Computed values

indium gallium oxide (amorphous, 2 In per 1 Ga), O atom (bonded to 3 In; 3.99 Å from the defect) at interstitial H (charge -1; as a hydroxyl; nearest metals Ga at 2.4 Å, In at 2.7 Å, In at 2.8 Å, Ga at 2.8 Å and In at 3.0 Å)
functional: HSE06 on r²SCAN geometries
remark: such values missed their lab check; a learned potential made the glass; it may ionize in a larger cell; metals trap two of the electrons, and in HSE06 such forms are almost never as stable as charge +1
quadrupole coupling C_Q of ¹⁷O: -3.63 MHz

indium gallium oxide (amorphous, 1 In per 2 Ga), O atom (bonded to 3 Ga; 2.90 Å from the defect) at an O vacancy holding one H (charge -1; as H on metal; the missing O was bonded to 1 In and 2 Ga; nearest metals Ga at 1.7 Å, Ga at 1.9 Å, In at 2.2 Å, In at 3.2 Å and Ga at 3.5 Å)
functional: HSE06 on r²SCAN geometries
remark: such values missed their lab check; a learned potential made the glass; the structure isn't a minimum in HSE06; metals trap two of the electrons, and in HSE06 such forms are almost never as stable as charge +1
quadrupole coupling C_Q of ¹⁷O: 6.49 MHz

amorphous In-Ga-Zn oxide (In:Ga:Zn = 1:3:6), O atom (bonded to 1 Ga and 2 Zn; to 1 Ga and 3 Zn without the defect; 2.89 Å from the defect) at an O vacancy holding one H (charge -1; as H on metal; the missing O was bonded to 1 Ga and 3 Zn; nearest metals Zn at 1.9 Å, Zn at 2.0 Å, Ga at 2.1 Å, Zn at 2.7 Å and Ga at 2.8 Å)
functional: r2SCAN meta-GGA
remark: such values missed their lab check; a learned potential made the glass; metals trap two of the electrons, and in HSE06 such forms are almost never as stable as charge +1
quadrupole coupling C_Q of ¹⁷O: 4.03 MHz
field-gradient asymmetry η: 0.48

gallium zinc oxide (amorphous, 2 Ga per 1 Zn), O atom (bonded to 2 Ga and 1 Zn; 3.33 Å from the defect) at an O vacancy (charge 0; the missing O was bonded to 2 Ga and 1 Zn; nearest metals Ga at 1.4 Å, Ga at 1.7 Å, Zn at 2.1 Å, Ga at 3.5 Å and Ga at 3.8 Å)
functional: r2SCAN meta-GGA
remark: such values missed their lab check; a learned potential made the glass
quadrupole coupling C_Q of ¹⁷O: 4.97 MHz
field-gradient asymmetry η: 0.21

amorphous InGaZnO4 (cooled at 270 K/ps), O atom (of a hydroxyl; neighbours In at 2.10 Å (which has 5 O), Zn at 2.14 Å (4 O), Zn at 2.23 Å (4 O); H at 0.975 Å; 0.97 Å from the defect) at interstitial H (charge +1; as a hydroxyl; nearest metals Zn at 2.3 Å, Zn at 2.6 Å, In at 2.7 Å, Ga at 2.7 Å and Zn at 2.7 Å)
functional: HSE06 on r²SCAN geometries
remark: such values missed their lab check; a learned potential made the glass
quadrupole coupling C_Q of ¹⁷O: -5.99 MHz
field-gradient asymmetry η: 0.45

indium zinc oxide (amorphous, 1 In per 5 Zn), O atom (bonded to 1 In and 3 Zn at 1.95 to 2.21 Å), quenched sample no. 4, free of defects
functional: r2SCAN meta-GGA
remark: such values missed their lab check; a learned potential made the glass
quadrupole coupling C_Q of ¹⁷O: 2.78 MHz
field-gradient asymmetry η: 0.22

gallium zinc oxide (amorphous, 1 Ga per 1 Zn), O atom (bonded to 2 Ga and 2 Zn; 3.21 Å from the defect) at an O vacancy (charge +2; the missing O was bonded to 1 Ga and 2 Zn; nearest metals Ga at 2.3 Å, Zn at 2.4 Å, Zn at 2.9 Å, Ga at 2.9 Å and Ga at 3.1 Å)
functional: LAK on r²SCAN geometries
remark: such values missed their lab check; a learned potential made the glass
quadrupole coupling C_Q of ¹⁷O: 3.21 MHz

amorphous In-Ga oxide (In:Ga = 1:5), O atom (bonded to 3 Ga; 2.81 Å from the defect) at an O vacancy (charge +2; the missing O was bonded to 3 Ga; nearest metals Ga at 1.8 Å, Ga at 2.0 Å, Ga at 2.3 Å, Ga at 2.5 Å and Ga at 3.2 Å)
functional: r2SCAN meta-GGA
remark: such values missed their lab check; a learned potential made the glass; includes a lasting rearrangement of the glass
quadrupole coupling C_Q of ¹⁷O: 6.40 MHz
field-gradient asymmetry η: 0.41

amorphous In-Ga-Zn oxide (In:Ga:Zn = 2:1:3), O atom (bonded to 1 In and 3 Zn; 2.68 Å from the defect) at interstitial H (charge -1; as a hydroxyl; nearest metals Zn at 2.3 Å, Zn at 2.4 Å, Zn at 2.5 Å, Zn at 2.6 Å and In at 2.8 Å)
functional: LAK on r²SCAN geometries
remark: such values missed their lab check; a learned potential made the glass; metals trap two of the electrons, and in HSE06 such forms are almost never as stable as charge +1; includes a lasting rearrangement of the glass
quadrupole coupling C_Q of ¹⁷O: -1.23 MHz

indium zinc oxide (amorphous, 2 In per 1 Zn), O atom (bonded to 3 In and 1 Zn at 1.98 to 2.52 Å), quenched sample no. 8, free of defects
functional: HSE06 on r²SCAN geometries
remark: such values missed their lab check; a learned potential made the glass
quadrupole coupling C_Q of ¹⁷O: -3.21 MHz

amorphous Ga-Zn oxide (Ga:Zn = 5:1), O atom (bonded to 2 Ga and 1 Zn; 3.59 Å from the defect) at interstitial H (charge +1; as a hydroxyl; nearest metals Ga at 2.3 Å, Ga at 2.5 Å, Zn at 2.6 Å, Ga at 2.6 Å and Zn at 3.1 Å)
functional: r2SCAN meta-GGA
remark: such values missed their lab check; a learned potential made the glass
quadrupole coupling C_Q of ¹⁷O: 5.73 MHz
field-gradient asymmetry η: 0.28

a-InGaZnO (In:Ga:Zn = 3:2:1), O atom (bonded to 2 In and 1 Zn; 2.46 Å from the defect) at interstitial H (charge -1; as H on metal; nearest metals In at 1.8 Å, In at 1.9 Å, In at 2.7 Å, In at 3.0 Å and Zn at 3.2 Å)
functional: LAK on r²SCAN geometries
remark: such values missed their lab check; a learned potential made the glass; usually not the lowest form at this charge
quadrupole coupling C_Q of ¹⁷O: 2.45 MHz

a-InGaZnO (In:Ga:Zn = 3:1:1), O atom (bonded to 2 In and 1 Ga; 3.82 Å from the defect) at an O vacancy with one H 3.6 Å away (charge -1; as H on metal; the missing O was bonded to 2 In and 1 Zn; the metals nearest to the vacant site are In at 1.6 Å, In at 2.1 Å, In at 2.2 Å, Zn at 2.6 Å and Zn at 3.1 Å)
functional: HSE06 on r²SCAN geometries
remark: such values missed their lab check; a learned potential made the glass; it may ionize in a larger cell; metals trap two of the electrons, and in HSE06 such forms are almost never as stable as charge +1
quadrupole coupling C_Q of ¹⁷O: 5.72 MHz

gallium zinc oxide (amorphous, 1 Ga per 2 Zn), O atom (bonded to 1 Ga and 3 Zn; 3.29 Å from the defect) at interstitial H (charge +1; as a hydroxyl; nearest metals Zn at 2.5 Å, Zn at 2.5 Å, Zn at 2.5 Å, Zn at 2.8 Å and Zn at 2.8 Å)
functional: r2SCAN meta-GGA
remark: such values missed their lab check; a learned potential made the glass; the sign means little, as η is near 1
quadrupole coupling C_Q of ¹⁷O: -3.51 MHz
field-gradient asymmetry η: 0.90

a-InGaZnO (In:Ga:Zn = 1:1:2), O atom (bonded to 1 In, 1 Ga and 1 Zn; 3.06 Å from the defect) at interstitial H (charge -1; as H on metal; nearest metals Zn at 1.7 Å, In at 2.0 Å, In at 2.8 Å, Zn at 3.1 Å and Ga at 3.4 Å)
functional: HSE06 on r²SCAN geometries
remark: such values missed their lab check; a learned potential made the glass; usually not the lowest form at this charge
quadrupole coupling C_Q of ¹⁷O: 4.06 MHz

indium zinc oxide (amorphous, 1 In per 1 Zn), O atom (neighbours Zn at 1.98 Å (which has 5 O), In at 2.07 Å (5 O), In at 2.20 Å (6 O); 2.72 Å from the defect) at interstitial H (charge -1; as H on metal; nearest metals Zn at 1.7 Å, Zn at 1.7 Å, Zn at 2.1 Å, In at 3.4 Å and Zn at 3.5 Å)
functional: LAK on r²SCAN geometries
remark: such values missed their lab check; a learned potential made the glass; usually not the lowest form at this charge; includes a lasting rearrangement of the glass
quadrupole coupling C_Q of ¹⁷O: 3.86 MHz
field-gradient asymmetry η: 0.67

indium gallium oxide (amorphous, 1 In per 1 Ga), O atom (of a hydroxyl; neighbours Ga at 2.03 Å (which has 5 O), Ga at 2.10 Å (5 O), In at 2.31 Å (6 O); H at 0.971 Å; 0.97 Å from the defect) at interstitial H (charge +1; as a hydroxyl; nearest metals Ga at 2.5 Å, In at 2.6 Å, Ga at 2.6 Å, Ga at 2.7 Å and In at 2.8 Å)
functional: HSE06 on r²SCAN geometries
remark: such values missed their lab check; a learned potential made the glass; includes a lasting rearrangement of the glass
quadrupole coupling C_Q of ¹⁷O: -6.72 MHz
field-gradient asymmetry η: 0.39

amorphous Ga-Zn oxide (Ga:Zn = 1:5), O atom (bonded to 1 Ga and 3 Zn; 2.81 Å from the defect) at an O vacancy holding one H (charge -1; as H on metal; the missing O was bonded to 1 Ga and 3 Zn; nearest metals Ga at 1.7 Å, Zn at 1.8 Å, Zn at 2.3 Å, Zn at 2.6 Å and Zn at 3.1 Å)
functional: r2SCAN meta-GGA
remark: such values missed their lab check; a learned potential made the glass; it may ionize in a larger cell; metals trap two of the electrons, and in HSE06 such forms are almost never as stable as charge +1
quadrupole coupling C_Q of ¹⁷O: 2.54 MHz
field-gradient asymmetry η: 0.88

a-InGaZnO (In:Ga:Zn = 1:2:1), O atom (bonded to 1 In and 3 Ga at 2.03 to 2.15 Å), quenched sample no. 7, free of defects
functional: HSE06 on r²SCAN geometries
remark: such values missed their lab check; a learned potential made the glass
quadrupole coupling C_Q of ¹⁷O: 2.51 MHz

a-InGaZnO (In:Ga:Zn = 4:1:1), O atom (bonded to 4 In; 2.80 Å from the defect) at an O vacancy holding two H (charge 0; as two H on metals; the missing O was bonded to 4 In; nearest metals In at 2.1 Å, In at 2.2 Å, In at 2.3 Å, In at 2.4 Å and Ga at 3.2 Å)
functional: LAK on r²SCAN geometries
remark: such values missed their lab check; a learned potential made the glass; the sign means little, as η is near 1
quadrupole coupling C_Q of ¹⁷O: 2.51 MHz

indium zinc oxide (amorphous, 5 In per 1 Zn), O atom (bonded to 3 In and 1 Zn; 3.10 Å from the defect) at interstitial H (charge -1; as a hydroxyl; nearest metals Zn at 2.6 Å, In at 2.6 Å, In at 2.7 Å, In at 2.8 Å and In at 2.8 Å)
functional: r2SCAN meta-GGA
remark: such values missed their lab check; a learned potential made the glass; it may ionize in a larger cell; metals trap two of the electrons, and in HSE06 such forms are almost never as stable as charge +1; includes a lasting rearrangement of the glass
quadrupole coupling C_Q of ¹⁷O: 2.81 MHz
field-gradient asymmetry η: 0.89

indium zinc oxide (amorphous, 1 In per 2 Zn), O atom (bonded to 2 In and 2 Zn; 2.79 Å from the defect) at an O vacancy with one H 2.6 Å away (charge -1; as H on metal; the missing O was bonded to 2 In and 1 Zn; the metals nearest to the vacant site are Zn at 1.7 Å, In at 1.7 Å, In at 1.9 Å, In at 3.2 Å and Zn at 3.7 Å)
functional: r2SCAN meta-GGA
remark: such values missed their lab check; a learned potential made the glass; metals trap two of the electrons, and in HSE06 such forms are almost never as stable as charge +1; the sign means little, as η is near 1
quadrupole coupling C_Q of ¹⁷O: 2.43 MHz
field-gradient asymmetry η: 0.94

a-InGaZnO (In:Ga:Zn = 5:1:3), O atom (bonded to 2 In and 1 Ga; 2.75 Å from the defect) at an O vacancy holding one H (charge +1; as H on metal; the missing O was bonded to 1 In, 1 Ga and 1 Zn; nearest metals Ga at 1.7 Å, Zn at 1.8 Å, In at 2.3 Å, Zn at 3.4 Å and In at 3.5 Å)
functional: LAK on r²SCAN geometries
remark: such values missed their lab check; a learned potential made the glass
quadrupole coupling C_Q of ¹⁷O: 4.92 MHz

a-InGaZnO (In:Ga:Zn = 1:4:1), O atom (bonded to 1 In, 1 Ga and 1 Zn; 3.86 Å from the defect) at an O vacancy (charge +2; the missing O was bonded to 2 Ga and 1 Zn; nearest metals Ga at 1.9 Å, Zn at 2.1 Å, Ga at 2.6 Å, Ga at 3.4 Å and Ga at 3.4 Å)
functional: LAK on r²SCAN geometries
remark: such values missed their lab check; a learned potential made the glass; includes a lasting rearrangement of the glass
quadrupole coupling C_Q of ¹⁷O: 5.30 MHz